Ti8C5(0001) [R-3m] contact to La2Si2O7(001) [P21/c] by r²SCAN+rVV10 with HSE06 band edges (remark: this method failed a lab check: a barrier's change between two metals on one substrate) -> electron barrier height 2.95 eV, hole barrier height 4.00 eV
Cu(111) [Fm-3m] contact to YOF(0001) [R-3m] by r²SCAN+rVV10 with HSE06 band edges (remark: this method failed a lab check: a barrier's change between two metals on one substrate) -> electron barrier height 3.18 eV, hole barrier height 3.48 eV
CuAl2(211) [I4/mcm] contact to TiPtSn(110) [F-43m] by r²SCAN+rVV10 with HSE06 band edges (remark: this method failed a lab check: a barrier's change between two metals on one substrate) -> electron barrier height 0.617 eV, hole barrier height 0.589 eV
V3Si/CdSe(0001) by r²SCAN with HSE06 band edges (remark: this method failed a lab check: a barrier's change between two contacts on one III–V crystal; this method failed a lab check: a barrier's change between two nitrides or other such compounds on Si or Ge) -> electron barrier height -0.305 eV, hole barrier height 1.72 eV